Task: estimate the HSE06 + Boltzmann transport with a constant mean free path result for CuHf2Ge4 in Cmcm, #63 (r²SCAN geometry, c < a < b setting) (remark: not checked against measurements).
Answer: relative resistivity change in a transverse magnetic field (orbital effect, averaged over three axes, B times mean free path of 100 T nm) 3.9 %, relative resistivity change in a transverse magnetic field (orbital effect, averaged over three axes, B times mean free path of 1000 T nm) 84 %, longitudinal Lorentz-force magnetoresistance Δρ/ρ0 (three-axis mean, B × mean free path = 100 T nm) 2.1 % and longitudinal Lorentz-force magnetoresistance Δρ/ρ0 (three-axis mean, B × mean free path = 1000 T nm) 25 %

Task: estimate the HSE06 + Boltzmann transport with a constant mean free path result for PtNbGe in Pnma, #62 (r²SCAN geometry, b < a < c setting) (remark: not checked against measurements).
Answer: relative resistivity change in a transverse magnetic field (orbital effect, averaged over three axes, B times mean free path of 100 T nm) 2.7 %, relative resistivity change in a transverse magnetic field (orbital effect, averaged over three axes, B times mean free path of 1000 T nm) 77 %, longitudinal Lorentz-force magnetoresistance Δρ/ρ0 (three-axis mean, B × mean free path = 100 T nm) 2.0 % and longitudinal Lorentz-force magnetoresistance Δρ/ρ0 (three-axis mean, B × mean free path = 1000 T nm) 40 %